Calculated properties

MgCsI3 (space group P6_3/mmc), S_I, 1 in 18 / DFT (r2SCAN) / calculated widest DOS gap near the Fermi level E_F 2.898 eV / calculated gap between the highest occupied and lowest unoccupied levels 0.895 eV [lab value: undoped MgCsI3 (CsNiCl3 type, P63/mmc): band gap 4.8 eV (approximate value)]
ScNiAl4 (space group P21/m) / r2SCAN+rVV10 / formation energy from the elements -0.53 eV/atom
InAlP2 (space group I-42d), (110) surface, 8.0 Å film / N12 / γ_surf 0.75 J/m²
ordered Hf0.5Ti0.5S2 (space group C2/m), freestanding sheet, 2 layers / rVV10 (remark: doubtful: the cells may differ in a second way, such as a distortion that only some of them made, so their differences needn't come from the stated change) / electron affinity χ 5.82 eV
Ni3La4O8 (space group I4/mmm) / hybrid DFT (HSE06) / maximum spin magnetic moment on a single atom 0.800 μB
In6ZnBa (space group P4/mmm), neutral V_In (next to 5 In), 32-atom cell / hybrid DFT (HSE06) / average DOS within approximately ±0.4 eV of the Fermi level 0.272 states/eV per atom
Rh6BaGe4 (space group P-6m2), neutral V_Ge (10-fold site), 33-atom cell / HSE12s / average DOS within approximately ±0.4 eV of the Fermi level 0.399 states/eV per atom
Ag2Cs3Cl3Br2 (space group I4/mmm), (100) surface, 7.7 Å film / PET-OMAD-S (machine-learned potential) / γ_surf 0.15 J/m²
Ag2Si4Bi5As (space group P1) / DFT (r2SCAN) / mixing enthalpy with respect to Cc AgSi2As3 and Cc AgSi2Bi3 15.07 meV per atom
RuSeTe (space group P2_1/c) / hybrid DFT (HSE06) / calculated electronic band gap 1.37 eV
FeSnMgF6 (space group C2) / r2SCAN+rVV10 / maximum spin magnetic moment on a single atom 3.517 μB
Ga2Ru2V3 (space group R-3m), (10-11) surface, 7.2 Å film / DFT (PBEsol) / γ_surf 2.92 J/m²
GeO, S substituting for O in a sheet, 1 in 16 / r2SCAN+rVV10 / valence band maximum below the vacuum level 5.87 eV
Pt8Mo (space group I4/mmm), (110) surface, 11.8 Å film / DFT (r2SCAN) / γ_surf 1.80 J/m²
In3Pt2Y2 (space group C2/m), (001) surface, 13.6 Å film / hybrid DFT (HSE06) / average DOS within approximately ±0.2 eV of the Fermi level 0.455 states/eV per atom
PdZrSb (space group Pnma), neutral Zr_Pd, 24-atom cell / DFT (LDA) / average DOS within approximately ±0.4 eV of the Fermi level 0.598 states/eV per atom